{"formula": "Ti4PbO9", "sg": "C2, monoclinic", "xc": "DFT-r2SCAN", "effective mass of electrons [m0]": 4.05}
{"formula": "SnMgF6", "sg": "P312, trigonal", "xc": "r²SCAN+D3(BJ)", "effective mass of electrons [m0]": 0.62}
{"formula": "PbBaTe2", "sg": "R-3m, rhombohedral", "xc": "rMS-RPBEl", "effective mass of electrons [m0]": 0.23}
{"formula": "GaIn3Te4I4", "sg": "P1, triclinic", "xc": "HSE06+D3(BJ)", "effective mass of electrons [m0]": 0.42}
{"formula": "Fe2CaBa3O9", "sg": "P-3m1, trigonal", "xc": "DFT-PBEsol", "remark": "not the ground state; doubtful: the gap is so narrow that the bands may be inverted", "effective mass of electrons [m0]": 0.88}
{"formula": "TiGe3C4", "sg": "P3m1, trigonal", "xc": "GLLB-SC", "effective mass of electrons [m0]": 0.74}
{"formula": "BeHgS2", "sg": "Cm, monoclinic", "xc": "r²SCAN+rVV10", "effective mass of electrons [m0]": 0.22}
{"formula": "RbScC2S4O2", "sg": "P-1", "xc": "DFT-PBEsol", "effective mass of electrons [m0]": 0.97}
{"formula": "SnCdLi2Te3Se", "sg": "Cm, monoclinic", "xc": "mBJ", "remark": "doubtful", "effective mass of electrons [m0]": 0.33}
{"formula": "TaKF6", "sg": "R-3, rhombohedral", "xc": "rev-vdW-DF2", "remark": "doubtful", "effective mass of electrons [m0]": 7.29}
{"formula": "ZnAgCl3", "sg": "P-31m", "xc": "DFT-PBEsol", "effective mass of electrons [m0]": 0.31}
{"formula": "PdCaO3", "sg": "C2/m, monoclinic", "xc": "vdW-DF", "effective mass of electrons [m0]": 2.19}